| Compound | System | Method | Remark | Result |
|---|---|---|---|---|
| bare copper(110) | reaction Ru(tmm)(CO)3 → Ru(CO)3* + tmm* (Ru(tmm)(CO)3 = tricarbonyl(trimethylenemethane)ruthenium), in-plane cell area 1.08 nm² | RPBE//r²SCAN+rVV10 | not checked against measurements | reaction energy with the products still adsorbed and the surface annealed, referenced to the separated reactants -0.22 eV |
| non-crystalline Al2O3 with 7.2 surface OH groups per square nanometer | reaction GeCl4 → GeCl3* + Cl* (with one of the surface's OH pulled off it and onto the Ge, so that the unit has no bond to the surface), in-plane cell area 1.11 nm² | HSE06-D3(BJ)//r²SCAN+rVV10 | not checked against measurements; a product has no bond to the surface, and might desorb; one patch of a glass that a learned potential made; the slab has a lower form | reaction energy before product desorption, relative to the separated reactants -1.19 eV |
| amorphous MoO3 with 4.1 OH/nm² (model of the native oxide on Mo) | reaction C6H6N* + H2 → aniline + H* at a full inhibitor layer of aniline (bound by aniline + OH* → C6H6N* + H2O; 2.7 per nm²), in-plane cell area 1.46 nm² | r²SCAN+rVV10 | this method missed its lab check on layers' densities and losses; a structure isn't fully relaxed; one patch of a glass that a learned potential made | overall energy change of reaction from isolated reactants to isolated products 1.18 eV; energy of desorption of the volatile product 0.78 eV |
| TiN(111) with a full layer of O in the places of the next N, and H on one O in three, carrying the product of O-H* + MoO2Br2 → O-MoO2Br* + HBr | reaction MoO2Br* + H2 → MoHOBr(OH)*, in-plane cell area 0.93 nm² | RPBE//r²SCAN+rVV10 | not checked against measurements; other bonds change too; the reference surface relaxed to a lower form | reaction energy before product desorption, relative to the separated reactants 0.28 eV |